Simulation summary

Crystal & Symmetry & Case & Functional & Remark & Result \\
\hline
TiVGe & P4/nmm & - & BLYP & - & computed band gap 0.00 eV \\
HfTi3Nb2N6 & P4/mmm & zirconium substituting for hafnium (Zr_Hf), 1 in 4 & r²SCAN & - & unit cell dimension a 3.087 Å; lattice parameter c 13.04 Å; mean dopant–neighbour distance over the 6 closest atoms 2.227 Å; relative change in volume per atom 0.113 % \\
SrCuNiP2(1 0 0) surface & I-4m2 & 12.0 Å film & LDA & - & density of states N(E) averaged over approximately EF ± 0.2 eV 0.375 states/eV per atom \\
K2H6PbO6 & R-3 & sulfur substituting for oxygen (S_O), 1 in 24 & r2SCAN+rVV10 & doubtful: it relaxed to a cell whose proportions differ from the given one's by over 8% & computed largest energy gap near the Fermi level 2.186 eV; computed energy of the lowest unoccupied state relative to the highest occupied state 1.812 eV \\
NiGaF6(10-10) surface & R-3 & 4.2 Å film & GGA-PBEsol & - & valence band maximum below the vacuum level 8.92 eV \\
SrMg2InSn(1 0 0) surface & I4mm & 4.7 Å film & r2SCAN+SOC & doubtful: it includes the strain energy of another functional's geometry & surface energy per unit area 0.79 J/m^2 \\
Ti5V3C2N2 & Cm & (010) surface, 10.2 Å film & SOGGA & - & density of states N(E) averaged over approximately EF ± 0.2 eV 0.733 states/eV per atom; electron spin polarization in an energy window around EF 3.67 % \\
Li9Sb2As & Immm & - & PBEsol+D3(BJ) & - & computed band gap 0.81 eV \\
CaYAuGe(1 1 0) surface & F-43m & 5.0 Å film & TASK & - & computed smallest direct gap 1.027 eV \\
LaPd2Zn2 & Fmmm & - & BEEF-vdW & - & volume 20.4 Å3/atom \\
CaIr2Zn4 & I4/mmm & - & GGA-PBEsol & - & lowest zone-center optical phonon frequency (negative if imaginary) 70.69 1/cm \\
TiGeTe4 & - & neutral tellurium on the titanium site (Te_Ti) in a sheet, 36-atom cell & LDA & doubtful & conduction band minimum below the vacuum level 4.36 eV \\
Ag3CuAl2 & P4mm & (110) surface, 10.7 Å film & HSEsol & - & computed band gap 0.00 eV \\
CaLaNi4Ge2 & P-6m2 & neutral La interstitial, 32-atom cell & HISS & - & density of states N(E) averaged over approximately EF ± 0.4 eV 0.485 states/eV per atom \\
Sc4SiTe3 & I4/mmm & Sb substituting for Si, 1 in 4 & r²SCAN & - & density of states N(E) averaged over approximately EF ± 0.4 eV 0.487 states/eV per atom \\
BaSr4Zn & P4/mmm & aluminum substituting for zinc (Al_Zn), 1 in 4 & r2SCAN+SOC & - & density of states N(E) averaged over approximately EF ± 0.4 eV 1.142 states/eV per atom \\
TiTa2Nb3Ru6 & I4mm & neutral Ta vacancy (next to 1 Nb, 8 Ru, 4 Ta and 1 Ti), 24-atom cell, from the pure elements & GGA-PBEsol & - & E_form 2.16 eV \\
Hf2Nb2VC5 & R-3m & Ta substituting for Nb, 1 in 8 & r²SCAN & doubtful: the cells may differ in a second way, such as a distortion that only some of them made, so their differences needn't come from the stated change & substitution energy -0.27 eV \\
W2Mo2Co(0 1 0) surface & Cm & 6.3 Å film & GGA-PBEsol & - & density of states N(E) averaged over approximately EF ± 0.2 eV 0.970 states/eV per atom; electron spin polarization in an energy window around EF -12.72 %; highest spin moment of any atom 1.145 Bohr magnetons \\
CoAg2Al2 & I4mm & - & PET-OMat-S (machine-learned potential) & - & lowest zone-center optical phonon frequency (negative if imaginary) 71.19 1/cm \\
Ag6Al5 & Cm & neutral vacant silver site (Va_Ag) (site 1 of 6), 33-atom cell, Al-rich & r²SCAN & - & E_form 0.54 eV \\
Ba2ZnAl2 & Immm & (010) surface, 13.7 Å film & r²SCAN & - & density of states N(E) averaged over approximately EF ± 0.2 eV 0.749 states/eV per atom \\
Y2CuSe & R-3m & - & HSE12s & - & density of states N(E) averaged over approximately EF ± 0.4 eV 0.633 states/eV per atom \\
In2AlGaSe4 & P1 & - & GGA-PBEsol & - & volume 25.8 Å3/atom \\